Relaxed structures from a DFT study of these cases:
- P on Si's site with added H near the interface of Al2O3 on Si(001)
- P on Si's site near the interface of Al2O3 on Si(001)

They can include metastable forms and reference structures, such as a clean host or a free molecule. Learned potentials proposed many of the starting structures, and made any amorphous part.

A periodic cell (Al54H5O93PSi103, charge +2), relaxed in r2SCAN:
256
Lattice="10.8885 0 0 0 10.8885 0 0.0498 0.3116 31.9149" pbc="T T T"
O 1.479 4.257 0.012
O 4.047 7.095 0.103
Si 8.377 2.575 0.542
Si 0.255 5.295 0.508
Si 5.117 5.921 0.52
Si 6.016 10.431 0.481
Si 7.75 8.765 0.622
Si 10.703 0.431 0.674
Si 2.582 3.194 0.673
Si 3.052 8.258 0.697
Si 6.876 1.335 1.836
Si 1.395 6.963 1.791
Si 6.821 6.975 1.821
Si 1.447 1.553 1.933
Si 9.583 4.163 1.857
Si 9.5 9.694 1.878
Si 4.117 4.343 1.973
Si 4.324 9.681 1.984
Si 5.529 2.841 3.137
Si 8.225 5.592 3.139
Si 2.857 0.162 3.211
Si 0.048 8.315 3.157
Si 8.218 0.137 3.341
Si 0.027 2.858 3.302
Si 2.721 5.665 3.296
Si 5.558 8.27 3.353
Si 6.876 4.221 4.521
Si 9.573 6.958 4.542
Si 1.435 9.679 4.527
Si 4.17 1.54 4.581
Si 1.399 4.249 4.626
Si 9.586 1.506 4.663
Si 4.123 6.963 4.654
Si 6.891 9.64 4.695
Si 0.095 0.133 5.94
Si 2.791 2.88 5.948
Si 5.514 5.564 5.924
Si 5.5 0.16 5.973
Si 8.214 2.898 5.957
Si 0.038 5.617 5.951
Si 2.766 8.345 5.956
Si 8.262 8.281 5.995
Si 1.438 1.503 7.314
Si 6.871 1.522 7.324
Si 4.16 4.23 7.3
Si 9.579 4.254 7.321
Si 6.864 6.918 7.32
Si 1.419 6.971 7.312
Si 4.124 9.685 7.33
Si 9.627 9.676 7.307
Si 2.806 5.6 8.647
Si 2.775 0.147 8.703
Si 8.254 0.144 8.657
Si 0.059 2.871 8.657
Si 5.51 2.887 8.671
Si 8.227 5.589 8.704
Si 0.077 8.339 8.672
Si 5.498 8.302 8.664
Si 4.164 1.516 10.016
Si 9.589 1.511 10.044
Si 1.434 4.24 9.992
Si 4.156 6.936 10.049
Si 9.588 7.011 10.015
Si 6.885 9.667 10.005
Si 6.869 4.22 10.062
Si 1.407 9.67 10.077
Si 2.793 2.87 11.347
Si 0.091 5.657 11.307
Si 0.025 0.152 11.443
Si 5.551 0.16 11.352
Si 8.221 2.842 11.43
Si 5.555 5.602 11.428
Si 2.783 8.295 11.397
Si 8.203 8.316 11.417
Si 9.566 4.351 12.633
Si 1.482 1.472 12.738
Si 4.201 4.164 12.697
Si 4.206 9.675 12.657
Si 6.84 1.486 12.837
Si 1.404 6.946 12.76
Si 6.925 6.943 12.844
Si 9.533 9.668 12.822
Si 0.228 3.126 13.819
Si 2.867 5.543 13.989
Si 5.544 8.403 14.078
Si 2.889 10.975 14.054
Si 5.465 2.841 14.212
Si 8.312 5.566 14.223
Si 10.889 8.28 14.158
P 8.103 10.976 14.252
H 9.739 2.533 14.595
Si 4.168 6.983 15.281
Si 1.458 9.667 15.346
Si 1.495 4.24 15.398
Si 6.859 4.201 15.541
Si 4.065 1.462 15.586
Si 9.342 1.44 15.662
Si 9.609 6.96 15.669
Si 6.726 9.676 15.724
Si 0.463 0.579 16.388
Si 2.125 2.301 16.593
Si 2.686 8.155 16.633
Si 5.714 5.914 16.652
Si 0.509 5.844 16.758
Si 8.01 8.12 17.018
Si 7.862 2.719 17.11
O 1.573 7.043 17.149
Si 5.516 0.44 17.165
O 6.871 6.946 17.238
O 6.88 1.393 17.549
H 0.049 0.302 17.789
H 4.958 5.344 17.783
O 3.616 8.742 17.798
O 2.162 2.348 18.239
O 0.412 5.039 18.162
O 8.551 8.792 18.361
O 8.311 3.338 18.491
O 5.13 0.355 18.782
O 1.47 10.064 19.23
Al 1.599 0.879 19.332
Al 0.955 3.666 19.299
Al 6.988 0.854 19.497
Al 3.765 8.247 19.459
O 8.753 0.603 19.614
O 2.41 4.677 19.649
O 5.464 7.614 19.567
O 0.299 2.054 19.683
O 5.329 4.735 19.811
Al 1.137 6.088 19.77
O 7.91 5.587 19.873
O 2.249 7.498 19.971
Al 8.646 9.601 19.951
Al 6.245 6.136 20.059
O 10.686 7.26 20.07
Al 7.676 3.761 20.207
O 6.573 2.318 20.317
Al 0.861 8.82 20.348
O 6.904 10.109 20.305
O 0.096 4.771 20.51
Al 4.374 11.072 20.499
O 2.842 1.05 20.575
Al 3.85 4.443 20.605
Al 9.816 1.555 20.667
Al 9.169 6.557 20.726
O 4.276 9.364 20.73
O 10.18 9.667 20.801
Al 6.032 8.666 21
O 8.124 8.076 21.084
O 9.088 3.094 21.2
O 4.11 3.038 21.643
O 6.102 6.666 21.78
O 5.269 0.72 21.917
O 6.934 4.064 22.048
O 3.42 5.546 22.009
O 10.617 0.924 22.081
Al 2.693 2.023 22.063
Al 5.839 2.506 22.086
O 1.388 9.242 22.109
O 1.476 3.317 22.189
Al 10.528 4.382 22.176
O 9.098 5.639 22.267
Al 10.625 10.022 22.532
O 6.234 9.14 22.75
Al 4.674 6.483 22.779
O 7.386 1.672 22.905
Al 8.217 8.428 22.891
Al 6.693 10.933 22.924
Al 8.348 3.119 22.996
Al 2.19 4.718 22.989
O 0.733 5.661 23.046
Al 7.252 5.561 23.122
O 10.009 8.306 23.181
O 8.376 10.209 23.233
O 3.99 7.964 23.298
O 2.091 1.059 23.38
Al 2.444 8.79 23.411
O 10.097 3.139 23.501
Al 0.315 1.694 23.669
O 5.308 2.727 23.961
O 5.5 5.547 23.981
Al 10.913 7.01 23.977
O 7.659 7.141 23.965
O 7.958 4.33 24.325
Al 4.996 9.203 24.279
O 10.713 10.823 24.278
O 2.979 4.077 24.398
O 5.791 10.837 24.521
O 1.476 7.884 24.593
O 3.249 9.877 24.6
Al 4.742 4.191 24.707
Al 9.094 10.476 24.854
Al 2.208 0.468 25.115
Al 5.11 1.429 25.101
O 1.021 2.017 25.417
O 10.255 6.154 25.364
Al 8.872 5.058 25.608
O 5.698 8.292 25.65
O 3.48 1.606 25.72
Al 7.384 7.67 25.658
O 8.533 9.041 25.704
Al 2.304 3.171 25.884
O 8.558 0.619 26.189
Al 1.967 8.403 26.252
O 7.713 6.089 26.449
O 1.483 10.198 26.426
O 4.469 4.338 26.479
O 1.848 4.93 26.508
O 5.894 2.034 26.571
O 9.873 4.221 26.823
O 3.456 7.439 26.768
Al 0.279 5.72 26.926
Al 3.377 5.7 27.075
Al 7.362 1.372 27.192
O 0.777 7.497 27.208
Al 5.179 8.108 27.425
Al 8.225 9.741 27.379
Al 4.718 2.859 27.677
O 7.245 8.278 27.686
Al 0.421 10.863 27.715
O 2.719 2.907 27.761
O 9.949 9.717 27.943
Al 9.68 2.971 28.005
O 7.97 2.642 28.195
Al 7.608 6.576 28.179
O 7.051 10.88 28.218
O 10.618 1.508 28.342
O 5.645 6.534 28.259
O 4.674 9.421 28.386
O 9.428 6.876 28.543
Al 10.627 8.125 28.506
O 0.523 5.205 28.688
O 4.426 1.346 28.765
Al 1.91 4.184 28.944
O 3.309 5.28 28.859
O 1.796 10.928 28.921
Al 2.698 1.532 28.952
O 5.593 3.77 28.956
Al 5.45 10.75 29.116
O 7.955 5.212 29.301
Al 4.999 5.394 29.416
Al 7.274 3.627 29.536
Al 9.809 5.396 29.621
O 9.914 3.504 29.696
O 1.65 2.665 29.93
O 0.559 8.565 29.906
Al 10.847 2.052 30.177
Al 1.405 9.931 30.365
O 5.71 10.926 30.835
O 0.392 0.409 31.03
O 5.535 5.547 31.032
O 7.532 3.154 31.161
O 10.297 6.013 31.165
H 8.229 8.701 31.157
H 3.467 2.89 31.52
O 2.636 9.622 31.489
O 9.789 1.974 31.888

A periodic cell (Al54H5O93PSi103, charge +2), relaxed in r2SCAN:
256
Lattice="10.8885 0 0 0 10.8885 0 0.0498 0.3116 31.9149" pbc="T T T"
O 1.469 4.256 0.021
O 4.04 7.099 0.103
Si 8.372 2.578 0.538
Si 0.246 5.297 0.509
Si 5.109 5.924 0.518
Si 6.008 10.433 0.482
Si 7.742 8.767 0.624
Si 10.696 0.435 0.671
Si 2.574 3.194 0.675
Si 3.046 8.262 0.697
Si 6.87 1.341 1.832
Si 1.388 6.967 1.789
Si 6.811 6.978 1.821
Si 1.438 1.554 1.935
Si 9.573 4.167 1.857
Si 9.493 9.698 1.876
Si 4.109 4.346 1.971
Si 4.316 9.683 1.986
Si 5.523 2.845 3.132
Si 8.215 5.596 3.138
Si 2.847 0.163 3.212
Si 0.041 8.319 3.155
Si 8.21 0.142 3.337
Si 0.017 2.861 3.3
Si 2.713 5.669 3.294
Si 5.548 8.272 3.354
Si 6.866 4.225 4.519
Si 9.565 6.964 4.539
Si 1.425 9.681 4.529
Si 4.164 1.544 4.574
Si 1.388 4.254 4.621
Si 9.578 1.509 4.664
Si 4.112 6.966 4.656
Si 6.881 9.648 4.689
Si 0.085 0.135 5.943
Si 2.785 2.886 5.935
Si 0.03 5.625 5.948
Si 5.503 5.567 5.925
Si 5.487 0.16 5.971
Si 8.203 2.902 5.954
Si 2.754 8.346 5.962
Si 8.255 8.293 5.986
Si 1.444 1.504 7.301
Si 6.856 1.526 7.318
Si 4.14 4.236 7.298
Si 9.57 4.259 7.314
Si 6.852 6.938 7.306
Si 1.405 6.974 7.32
Si 4.112 9.688 7.335
Si 9.617 9.676 7.312
Si 0.078 2.888 8.633
Si 2.761 0.145 8.71
Si 8.233 0.149 8.651
Si 5.479 2.876 8.661
Si 2.792 5.603 8.655
Si 8.23 5.622 8.683
Si 0.062 8.339 8.686
Si 5.485 8.304 8.669
Si 4.129 1.53 10.032
Si 9.628 1.491 10.002
Si 1.429 4.244 10.009
Si 6.804 4.281 10.005
Si 9.584 7.007 10.042
Si 6.885 9.66 10.01
Si 4.136 6.943 10.059
Si 1.385 9.677 10.089
Si 8.411 3.096 11.184
Si 5.5 0.126 11.334
Si 0.099 5.661 11.338
Si 2.749 2.854 11.379
Si 2.759 8.297 11.409
Si 8.194 8.317 11.434
Si 0.025 0.162 11.477
Si 5.525 5.613 11.452
H 7.711 2.22 12.392
Si 4.168 4.155 12.702
Si 9.612 4.371 12.712
Si 4.16 9.674 12.689
Si 1.416 1.52 12.8
Si 1.4 6.951 12.79
Si 9.515 9.674 12.839
Si 6.899 6.958 12.853
Si 6.618 1.264 13.058
Si 10.833 2.917 14.024
Si 2.817 5.5 14.02
Si 5.518 8.405 14.097
Si 2.833 10.987 14.075
Si 8.264 5.573 14.228
Si 10.871 8.281 14.183
Si 5.384 2.856 14.283
P 8.135 10.969 14.334
Si 4.136 6.966 15.279
Si 1.406 4.173 15.37
Si 1.419 9.676 15.391
Si 9.463 1.645 15.499
Si 4.016 1.447 15.631
Si 6.836 4.198 15.565
Si 9.591 6.938 15.682
Si 6.724 9.657 15.753
Si 0.38 0.562 16.449
Si 2.07 2.27 16.623
Si 2.666 8.143 16.637
Si 5.679 5.908 16.662
Si 0.505 5.805 16.757
Si 7.996 8.09 17.039
Si 7.921 2.711 17.073
O 1.562 7.016 17.141
Si 5.544 0.449 17.159
O 6.849 6.921 17.256
O 6.934 1.376 17.511
H 10.86 0.264 17.844
H 4.911 5.34 17.785
O 3.612 8.718 17.795
O 0.411 5.029 18.176
O 2.158 2.354 18.266
O 8.546 8.764 18.376
O 8.34 3.325 18.472
O 5.164 0.373 18.777
O 1.486 10.057 19.239
Al 1.603 0.874 19.345
Al 0.965 3.656 19.308
Al 7.009 0.853 19.483
Al 3.767 8.244 19.46
O 8.768 0.593 19.619
O 5.466 7.608 19.578
O 0.307 2.047 19.706
O 2.415 4.676 19.656
O 5.334 4.735 19.806
Al 1.141 6.081 19.766
O 7.921 5.581 19.869
O 2.254 7.492 19.976
Al 8.655 9.594 19.955
Al 6.256 6.13 20.063
O 10.693 7.256 20.071
Al 7.699 3.753 20.186
O 6.591 2.316 20.305
O 6.914 10.109 20.303
Al 0.87 8.813 20.351
O 0.105 4.768 20.52
Al 4.392 11.079 20.491
O 2.856 1.047 20.578
Al 3.858 4.442 20.603
Al 9.821 1.548 20.676
Al 9.177 6.551 20.726
O 4.286 9.373 20.719
O 10.189 9.66 20.805
Al 6.037 8.671 20.995
O 8.131 8.071 21.087
O 9.096 3.091 21.2
O 4.122 3.037 21.64
O 6.117 6.652 21.786
O 5.282 0.722 21.914
O 6.943 4.06 22.046
O 3.43 5.543 22.012
O 10.618 0.916 22.091
Al 2.707 2.02 22.065
Al 5.852 2.507 22.079
O 1.396 9.237 22.114
O 1.488 3.311 22.197
Al 10.535 4.381 22.182
O 9.105 5.638 22.269
Al 10.635 10.016 22.537
O 6.239 9.138 22.746
Al 4.684 6.48 22.78
O 7.395 1.67 22.904
Al 8.224 8.424 22.89
Al 6.701 10.932 22.921
Al 8.354 3.119 22.993
Al 2.199 4.716 22.989
Al 7.257 5.559 23.117
O 0.742 5.657 23.053
O 10.016 8.303 23.186
O 8.38 10.204 23.238
O 3.999 7.962 23.295
O 2.099 1.054 23.38
Al 2.452 8.785 23.413
O 10.103 3.137 23.503
Al 0.322 1.692 23.669
O 5.315 2.726 23.96
O 5.507 5.548 23.987
Al 10.921 7.008 23.979
O 7.666 7.139 23.965
O 7.964 4.329 24.324
Al 5.004 9.201 24.276
O 10.722 10.818 24.285
O 2.985 4.079 24.402
O 5.797 10.836 24.519
O 1.484 7.879 24.596
O 3.256 9.871 24.604
Al 4.75 4.189 24.707
Al 9.102 10.469 24.856
Al 2.214 0.464 25.114
Al 5.116 1.427 25.098
O 1.027 2.015 25.418
O 10.261 6.155 25.367
Al 8.876 5.06 25.605
O 3.486 1.603 25.718
Al 7.39 7.668 25.656
O 5.706 8.292 25.65
O 8.542 9.035 25.709
Al 2.311 3.167 25.881
O 8.562 0.609 26.194
Al 1.975 8.403 26.253
O 1.491 10.197 26.428
O 4.477 4.336 26.48
O 1.853 4.925 26.519
O 7.719 6.089 26.45
O 5.899 2.029 26.571
O 9.877 4.222 26.823
O 3.464 7.437 26.767
Al 0.283 5.722 26.927
Al 3.387 5.699 27.073
Al 7.365 1.367 27.192
O 0.785 7.498 27.212
Al 5.186 8.108 27.425
Al 8.23 9.741 27.38
Al 4.724 2.856 27.674
O 7.247 8.279 27.691
Al 0.424 10.864 27.711
O 2.726 2.902 27.758
O 9.955 9.718 27.947
Al 9.683 2.972 28.001
O 7.973 2.641 28.191
Al 7.612 6.578 28.178
O 7.056 10.879 28.223
O 10.623 1.511 28.338
O 5.649 6.532 28.258
O 4.676 9.419 28.388
O 9.431 6.878 28.545
Al 10.633 8.126 28.508
O 0.524 5.206 28.69
O 4.43 1.344 28.766
Al 1.913 4.184 28.926
O 3.313 5.279 28.857
O 1.796 10.93 28.923
Al 2.703 1.532 28.952
O 5.597 3.768 28.955
Al 5.452 10.749 29.116
O 7.957 5.212 29.3
Al 5.003 5.392 29.413
Al 7.278 3.627 29.53
Al 9.81 5.396 29.619
O 9.913 3.503 29.694
O 1.654 2.67 29.926
O 0.559 8.563 29.913
Al 10.852 2.056 30.17
Al 1.402 9.933 30.365
O 5.705 10.924 30.837
O 0.388 0.414 31.029
O 5.531 5.549 31.032
O 7.527 3.155 31.158
O 10.29 6.013 31.167
H 8.22 8.701 31.159
H 3.458 2.887 31.523
O 2.63 9.631 31.494
O 9.784 1.979 31.888

A periodic cell (Al54H5O93PSi103, charge +1, net moment 1 μB), relaxed in r2SCAN:
256
Lattice="10.8885 0 0 0 10.8885 0 0.0498 0.3116 31.9149" pbc="T T T"
O 1.485 4.264 0.009
O 4.058 7.1 0.1
Si 8.384 2.581 0.545
Si 0.261 5.302 0.509
Si 5.127 5.926 0.522
Si 6.025 10.436 0.484
Si 7.761 8.772 0.623
Si 10.713 0.436 0.676
Si 2.592 3.202 0.668
Si 3.062 8.262 0.699
Si 6.888 1.339 1.84
Si 1.406 6.968 1.794
Si 6.833 6.979 1.82
Si 1.462 1.558 1.928
Si 9.594 4.169 1.858
Si 9.514 9.699 1.88
Si 4.128 4.346 1.973
Si 4.335 9.684 1.985
Si 5.542 2.847 3.142
Si 8.237 5.598 3.143
Si 2.87 0.168 3.214
Si 0.062 8.32 3.163
Si 8.234 0.143 3.345
Si 0.045 2.865 3.297
Si 2.734 5.669 3.299
Si 5.572 8.275 3.353
Si 6.891 4.226 4.527
Si 9.588 6.962 4.549
Si 1.45 9.684 4.533
Si 4.185 1.544 4.586
Si 1.414 4.253 4.63
Si 9.608 1.514 4.661
Si 4.139 6.967 4.656
Si 6.907 9.644 4.696
Si 0.112 0.142 5.945
Si 5.528 5.571 5.932
Si 5.52 0.164 5.976
Si 2.806 2.884 5.954
Si 8.24 2.904 5.956
Si 0.054 5.621 5.957
Si 2.785 8.349 5.962
Si 8.277 8.286 6.002
Si 1.455 1.508 7.324
Si 6.901 1.526 7.319
Si 4.175 4.234 7.306
Si 9.596 4.259 7.331
Si 6.881 6.923 7.33
Si 1.438 6.973 7.318
Si 4.145 9.689 7.336
Si 9.645 9.684 7.31
Si 8.272 0.149 8.667
Si 2.802 0.156 8.708
Si 0.076 2.876 8.669
Si 5.547 2.894 8.658
Si 2.815 5.596 8.659
Si 8.25 5.601 8.716
Si 5.514 8.305 8.675
Si 0.098 8.35 8.672
Si 4.213 1.525 10.001
Si 1.445 4.24 10.015
Si 9.611 7.03 10.022
Si 6.904 9.669 10.018
Si 9.608 1.514 10.057
Si 6.892 4.222 10.067
Si 4.17 6.933 10.057
Si 1.428 9.679 10.077
Si 2.829 2.858 11.329
Si 0.085 5.653 11.323
Si 0.056 0.157 11.449
Si 5.57 0.166 11.353
Si 8.231 2.843 11.443
Si 5.573 5.6 11.435
Si 2.791 8.292 11.402
Si 8.228 8.325 11.429
Si 1.528 1.485 12.713
Si 4.209 4.163 12.699
Si 9.571 4.346 12.65
Si 4.223 9.674 12.652
Si 6.848 1.489 12.85
Si 1.409 6.942 12.769
Si 9.551 9.688 12.836
Si 6.946 6.943 12.851
Si 0.375 3.218 13.685
Si 2.888 5.553 13.994
Si 2.896 10.967 14.04
Si 5.569 8.416 14.07
Si 5.467 2.84 14.216
Si 8.309 5.555 14.237
Si 10.896 8.284 14.158
P 8.107 10.992 14.269
H 9.801 2.536 14.656
Si 4.186 7.008 15.26
Si 1.454 9.684 15.344
Si 1.522 4.256 15.38
Si 4.052 1.459 15.576
Si 6.846 4.2 15.56
Si 9.314 1.485 15.672
Si 9.614 6.96 15.669
Si 6.736 9.689 15.715
Si 0.432 0.598 16.372
Si 2.099 2.304 16.561
Si 5.711 5.932 16.646
Si 2.69 8.165 16.614
Si 0.526 5.843 16.744
Si 8.011 8.126 17.014
Si 7.839 2.695 17.12
O 1.587 7.045 17.137
Si 5.488 0.426 17.163
O 6.873 6.952 17.252
O 6.829 1.395 17.591
H 0.096 0.289 17.79
H 4.936 5.39 17.779
O 3.606 8.744 17.797
O 2.143 2.344 18.22
O 0.425 5.057 18.17
O 8.539 8.788 18.373
O 8.271 3.323 18.509
O 5.095 0.328 18.785
O 1.468 10.039 19.249
Al 1.578 0.861 19.298
Al 0.977 3.641 19.26
Al 6.962 0.854 19.485
Al 3.736 8.246 19.454
O 8.73 0.601 19.623
O 2.425 4.653 19.642
O 5.437 7.609 19.575
O 0.289 2.046 19.671
O 5.349 4.708 19.825
Al 1.125 6.059 19.761
O 7.895 5.59 19.875
Al 8.628 9.612 19.949
Al 6.232 6.137 20.047
O 2.232 7.475 19.975
O 10.672 7.231 20.088
Al 7.631 3.758 20.199
O 6.545 2.299 20.338
Al 0.844 8.796 20.348
O 6.881 10.114 20.316
O 0.136 4.719 20.521
Al 4.354 11.058 20.486
O 2.826 1.045 20.55
Al 3.856 4.425 20.598
Al 9.8 1.569 20.65
Al 9.134 6.576 20.724
O 4.252 9.353 20.739
O 10.162 9.648 20.802
Al 6.008 8.666 20.999
O 8.095 8.08 21.089
O 9.059 3.1 21.198
O 4.091 3.027 21.648
O 6.085 6.649 21.78
O 5.227 0.708 21.929
O 3.401 5.519 22.01
O 10.606 0.925 22.06
Al 2.7 1.978 22.057
Al 5.816 2.492 22.09
O 6.911 4.056 22.059
O 1.373 9.226 22.109
Al 10.481 4.381 22.164
O 1.452 3.235 22.277
O 9.08 5.647 22.26
Al 10.622 10.026 22.523
Al 4.651 6.47 22.77
O 6.213 9.13 22.754
O 7.355 1.663 22.915
Al 8.202 8.431 22.892
Al 6.664 10.923 22.922
Al 8.316 3.111 22.996
Al 2.169 4.684 22.989
O 0.714 5.635 23.043
Al 7.229 5.562 23.117
O 9.993 8.305 23.183
O 8.351 10.209 23.24
O 3.973 7.953 23.294
O 2.107 0.992 23.365
Al 2.427 8.777 23.409
O 10.059 3.14 23.495
Al 0.339 1.732 23.611
O 5.288 2.723 23.97
O 5.483 5.553 23.985
Al 10.897 6.997 23.961
O 7.648 7.139 23.965
O 7.936 4.333 24.327
Al 4.978 9.186 24.283
O 10.711 10.831 24.26
O 2.975 4.089 24.41
O 5.758 10.827 24.523
O 1.459 7.862 24.585
O 3.22 9.828 24.647
Al 4.737 4.193 24.711
Al 9.096 10.481 24.845
Al 2.177 0.457 25.107
Al 5.087 1.421 25.104
O 1.019 2.033 25.374
O 10.245 6.15 25.359
Al 8.862 5.055 25.603
O 3.458 1.59 25.72
Al 7.382 7.671 25.657
O 5.694 8.285 25.654
O 8.531 9.044 25.703
Al 2.298 3.167 25.876
O 8.551 0.616 26.189
Al 1.968 8.413 26.23
O 1.452 10.203 26.426
O 4.471 4.341 26.485
O 1.842 4.926 26.518
O 7.711 6.091 26.451
O 5.881 2.029 26.571
O 9.866 4.22 26.82
O 3.452 7.439 26.768
Al 0.273 5.726 26.918
Al 3.373 5.701 27.072
Al 7.354 1.373 27.189
O 0.775 7.503 27.195
Al 5.174 8.108 27.426
Al 8.22 9.746 27.374
Al 4.716 2.863 27.68
O 7.242 8.282 27.686
Al 0.409 10.86 27.726
O 2.716 2.906 27.755
Al 9.673 2.973 28.003
O 9.937 9.718 27.951
O 7.963 2.644 28.192
Al 7.607 6.581 28.179
O 7.046 10.883 28.217
O 10.612 1.511 28.341
O 5.643 6.537 28.262
O 4.673 9.423 28.389
O 9.426 6.881 28.543
Al 10.628 8.127 28.498
O 0.518 5.212 28.683
O 4.422 1.35 28.77
Al 1.904 4.188 28.931
O 3.307 5.28 28.858
O 1.794 10.931 28.919
Al 2.694 1.536 28.951
O 5.592 3.772 28.958
Al 5.448 10.753 29.12
O 7.955 5.216 29.3
Al 4.996 5.396 29.418
Al 7.273 3.631 29.538
Al 9.808 5.401 29.621
O 9.911 3.508 29.692
O 1.645 2.672 29.922
O 0.567 8.569 29.893
Al 10.845 2.058 30.18
Al 1.409 9.932 30.366
O 5.717 10.93 30.836
O 0.396 0.412 31.028
O 5.539 5.55 31.03
O 7.54 3.157 31.161
O 10.304 6.018 31.162
H 8.239 8.711 31.155
H 3.471 2.907 31.504
O 2.642 9.621 31.485
O 9.798 1.979 31.884
